Q: What does GGA-PBEsol give for a neutral Al vacancy (site 4 of 5) in GaAl5N6 (P3m1) (48-atom cell)?
A: The net spin moment of the cell is 2.998 μB and the largest spin moment on one atom is 0.457 μB.

Task: estimate the GGA-PBEsol result for the (101̄1) face of GeSb₂Te₄ (R3̄m, no. 166) (3.7 Å film).
Answer: work function 4.88 eV